DFT results

[BEEF-vdW] tetragonal TiAu2Cu(110) surface (space group P4/mmm), 8.4 Å slab (remark: doubtful: it includes the strain energy of another functional's geometry): surface energy = 1.19 J/m2
[r2SCAN meta-GGA] tetragonal Ti5Se4 (space group I4/m), Mg-on-Ti substitution (12-fold site), substitution level 1/15: lattice constant a = 9.681 Å, lattice constant c = 3.523 Å, mean distance from the doped site to its 12 nearest neighbours = 2.838 Å, change in volume per atom = 0.788 %
[r2SCAN meta-GGA] trigonal V10Ga6C (space group P-31m), Mo-on-vanadium substitution (site 1 of 3), substitution level 1/20: lattice constant a = 7.310 Å, lattice constant c = 4.883 Å, mean distance from the doped site to its 8 nearest neighbours = 2.552 Å, change in volume per atom = 0.771 %
[DFT (PBEsol)] monoclinic CuNi3Sn2Sb(010) surface (space group Cm), 4.0 Å slab: density of states within about 0.2 eV of the Fermi level = 0.927 states/eV per atom
[PET-OMat-S (machine-learned potential)] monoclinic La3Ni8Sn (space group Cm), neutral Ni-site vacancy (site 1 of 4), 36 atoms per supercell, pure elements as reference: defect formation energy = -0.09 eV
[SevenNet-0 (machine-learned potential)] trigonal RbAgSiF6 (space group P312), neutral H interstitial, 27 atoms per supercell, pure elements as reference: defect formation energy = 0.81 eV
[r2SCAN meta-GGA] VWGe4 (space group P4/mmm), (110) surface, 6.9 Å film: surface energy = 1.67 J/m2
[HSE06 hybrid DFT] Ca2Ga2O5 (space group Ima2): theoretical widest gap near the Fermi level = 4.034 eV, theoretical gap between filled and empty levels = 4.034 eV
[HSE06 hybrid DFT] Mg3Hf2TiN6 (space group C2/m), (100) surface, 19.8 Å film: electron affinity = 2.48 eV
[optPBE-vdW] orthorhombic TiPt2Ga (space group Pmmn), neutral Ti-on-Pt antisite, 32 atoms per supercell, pure elements as reference (remark: doubtful: it includes the strain energy of another functional's geometry): defect formation energy = 0.79 eV
[MACE-MPA-0 (machine-learned potential)] HfTa2Nb2C5 (space group C2/m): bulk modulus = 339 GPa
[SevenNet-l3i5 (machine-learned potential)] LaYMn4Si4 (space group P4/mmm), neutral Mn-on-Si antisite (4-fold site), 30-atom cell, from the pure elements: defect formation energy = 1.86 eV